First-principles data

C2H4 on Ir(100); optB88-vdW//rev-vdW-DF2 (remark: the same calculation in rev-vdW-DF2 missed its lab check on binding energies); harmonic free energy of adsorption at 10 Pa (200 °C) -0.40 eV; harmonic free energy of adsorption at 10 Pa (300 °C) -0.15 eV; harmonic free energy of adsorption at 10 Pa (400 °C) 0.09 eV
a-In-Ga-Zn-O (In:Ga:Zn = 2:1:2) containing an O_i defect, site whose relaxed geometry at charge 0 is a peroxide anion, cation neighbors Zn at 1.94 and 1.95 Å for one O, Ga at 1.90 Å and Zn at 2.10 Å for its partner; DD-PBE0 (remark: a learned potential made the glass; not checked against measurements, and a related check on crystals missed; a single hole may be bound too weakly; one site in one model; includes a lasting rearrangement of the glass; a lower form of another sort isn't counted); transition level below conduction band (0/-1) 0.50 eV
GaN in No. 186, interstitial O atom at an edge-type threading dislocation (a-type), Burgers vector 1/3⟨11-20⟩, line along [0001], glide plane (1-100), core structure: 5/7 ring, one defect per 10.4 Å of line; r²SCAN; distance from O to its nearest atom (in the bulk, charge 0) 1.46 Å; Löwdin charge of O (in the bulk, charge 0) -0.46 e; relaxation volume (in the bulk, charge 0) 10.5 Å³
4H-SiC, Ti_Si–V_Si center, at the h site of Si and the k site of Si, spin moment 2 μB in charge state -2 and 1 μB in charge state -3; DD-r2SCAN; mass-weighted displacement ΔQ between the charge states (-2/-3) 0.99 amu^½ Å; largest displacement of an atom between the charge states (-2/-3) 0.08 Å
monoclinic HfO2, C_O–La_Hf center, at the O site with 3 Hf neighbors (average distance 2.08 Å), spin moment 1 μB in the +2 charge state and 2 μB in the +1 charge state, with the +2 charge state in a metastable structure; DD-r2SCAN (remark: it has rearranged away from the named sites; one charge is never the lowest (negative U)); transition level above valence band (+2/+1) 2.69 eV; transition level below conduction band (+2/+1) 3.89 eV
Zn7MgSe8 in No. 216, Ge_Se defect, ordered alloy, 16e site, 4 Zn neighbours at a mean 2.47 Å; HSE (remark: a charge may not be stable; the host's gap may be too narrow); transition level above valence band (+2/+1) 0.61 eV; transition level below conduction band (+2/+1) 1.89 eV; transition level above valence band (+1/0) 0.76 eV; transition level below conduction band (+1/0) 1.73 eV
MoO2Cl2 on pristine rutile-type GeO2(110), 0.93 intact molecules per nm²; r2SCAN+rVV10; net Bader charge on the adsorbate -0.04 e; vacuum level shift on adsorption -0.01 eV
the reaction SiH2I2* → SiH2I* + I* on Si-terminated NiSi2(111) precovered with 15.6 Ni per nm², 1.15 nm² cell; RPBE//rev-vdW-DF2 (remark: an adsorbed state may be short-lived; it may split as it lands); activation barrier from the adsorbed reactant 0.05 eV
amorphous 10:1:1 indium-gallium-zinc oxide, O atom (bonded to 3 In and 1 Zn; 3.32 Å from the defect) at an O vacancy holding one H (charge -1; as H on metal; the missing O was bonded to 4 In; nearest metals In at 2.0 Å, In at 2.4 Å, Zn at 2.6 Å, In at 2.8 Å and In at 2.8 Å); HSE06 on r2SCAN geometries (remark: such values missed their lab check; a learned potential made the glass; it may ionize in a larger cell; metals trap two of the electrons, and in HSE06 such forms are almost never as stable as charge +1; includes a lasting rearrangement of the glass); quadrupole coupling C_Q of ¹⁷O 0.96 MHz
pristine Ti(0001), ordered monolayer of the carboxylic acid C7H6O2 (R-COOH → RCOO* + ½ H2, R = phenyl), 2-molecule cell, 4.49 molecules/nm²; rev-vdW-DF2 (remark: this kind of calculation missed its lab check; r2SCAN+rVV10's magnetism here may be an artefact; such tilts were far too large; a carboxylate has bent over, and binds through its carbon too; without spin, though the layer may be magnetic); mean tilt of the tails from the surface normal 13 degrees
decomposition of adsorbed Rh(acac)3 to adsorbed Rh(acac)2 and adsorbed acetylacetonate on the rhodium (111) surface precovered with 23.5 boron atoms per square nanometer, 1.57 nm² cell, acac: acetylacetonate; RPBE//rev-vdW-DF2 (remark: the layer has a lower arrangement that the search missed; the surface itself rearranges; the search may have missed a lower arrangement of the layer; DFT didn't follow the whole path); energy of the transition state relative to the gas-phase reactant 1.78 eV
Al3Hf in I4/mmm, free-standing 1.15 nm diameter [100] nanowire, D022 structure, 24 atoms per repeat, as Al18Hf6, 300 K, current along the wire; PBEsol + non-self-consistent spin-orbit coupling on rescaled r2SCAN geometries (remark: not checked against measurements; partly reconstructed from the ideal cut); ballistic conductance (Fermi level shifted by -0.2 eV) 3.73 G₀; ballistic conductance (Fermi level shifted by -0.1 eV) 3.99 G₀; ballistic conductance (Fermi level shifted by +0.1 eV) 5.90 G₀; ballistic conductance (Fermi level shifted by +0.2 eV) 4.26 G₀